Task: estimate the GAM result for A15 V3Pt.
Answer: heat of formation -0.3 eV per atom

Q: What does PBEsol give for Cu1 P2 Zr2 in #194?
A: The volume per atom is 16 Å³/atom.